DFT results

Calculations on BrCa2N (10-14) [R-3m, no. 166] (Ca termination above NBr, from the bulk band edges) with hybrid DFT (HSE06) yield an ionization energy of 4.40 eV.
Calculations on the (110) surface of InNbO4 [C2/m] (ending in O over O and In, from the bulk band edges) with hybrid DFT (HSE06) yield an ionization energy of 8.06 eV.
With r²SCAN+rVV10, we obtain for C16H6O8Zn2 (0 0 1) [C2/c, no. 15] (2 H termination above Zn, from the bulk band edges) an ionization energy of 6.86 eV.
With hybrid DFT (HSE06), we obtain for β-As2Te3 (01-111) (Te termination above As, from the bulk band edges) an ionization energy of 4.90 eV.
Calculations on the (11-20) surface of NdPO4 [P6222] (ending in half a plane of O over half a plane of O, half a plane of Nd2P2, half a plane of O, 2 O, half a plane of O and NdP, from the bulk band edges) with DFT (r2SCAN) (remark: 4f levels left out) yield an ionization energy of 7.80 eV.
Calculations on AgNb3O8 (1 1 0) [Ibam, no. 72] (3 O termination above Ag2Nb2, from the bulk band edges) with hybrid DFT (HSE06) yield an ionization energy of 6.86 eV.
With DFT (r2SCAN), we obtain for LiORb (1 0 1) [Pnma, no. 62] (2 Rb termination above O, from the bulk band edges) an ionization energy of 2.59 eV.
Calculations on the (010) surface of Na5MnO4 [Pmn21] (ending in 2 Na over Na, from the bulk band edges) with hybrid DFT (HSE06) yield an ionization energy of 3.30 eV.
Calculations on the (-111) surface of CuB2S4O16 [P-1] (ending in 2 O over B, from the bulk band edges) with DFT (r2SCAN) yield an ionization energy of 8.20 eV.
Calculations on a (11-20)-oriented surface of cinnabar (HgS) (Hg termination above 2 S and 2 Hg, from the bulk band edges) with hybrid DFT (HSE06) yield an ionization energy of 6.32 eV. In the lab, HgS (phase not stated) shows an ionisation energy of 5.9 eV (photoelectric threshold).
Calculations on ordered W0.5Mo0.5O3 (1 0 0) [Amm2, no. 38] (half a plane of O termination above WO2, from the bulk band edges) with DFT (r2SCAN) yield an ionization energy of 8.01 eV.
With DFT (r2SCAN), we obtain for the (10-10) surface of Pr2O2Se [P-3m1] (ending in half a plane of Se over PrO, from the bulk band edges) (remark: 4f levels left out) an ionization energy of 5.65 eV.
With hybrid DFT (HSE06), we obtain for C8H10K2N2Zn (1 0 0) [C2/c, no. 15] (half a plane of K termination above H, from the bulk band edges) an ionization energy of 6.35 eV.
Calculations on cinnabar-type HgO (11-20) (HgO2 termination above 2 Hg, from the bulk band edges) with r²SCAN+rVV10 yield an ionization energy of 6.43 eV.
With hybrid DFT (HSE06), we obtain for α-ErLiO2 (1 0 1) (Li termination above O, from the bulk band edges) (remark: 4f levels left out) an ionization energy of 6.61 eV.
With r²SCAN+rVV10, we obtain for Au3CsSe2 (0001) [P-3m1, no. 164] (half a plane of Cs termination above Se, from the bulk band edges) an ionization energy of 3.98 eV.